[GGA-PBEsol] ScTaCo2Bi2 [I-42d]: magnetization M = 0.00 μB per atom
[rev-vdW-DF2] TlSrSb3Si2O13 [P-31m]: magnetization M = 0.00 μB per atom